Computed values

Calculations on the intermediate in the aqueous cleavage of the In-As bond of In(OH)2(H2O)-AsH2 (a cluster model of InAs) by OH⁻ (6 further explicit waters, etchant at 1 mol/L, hydrolysis; at this point: with the bond broken and no new group other than water on the metal) with ωB97M-V/SMD//B3LYP-D4 yield a Wiberg bond index of the In–As bond to the leaving group of 0.05, an IAO atomic charge at the In centre of 1.56 e and an IAO partial charge of the leaving arsenic atom of -0.65 e.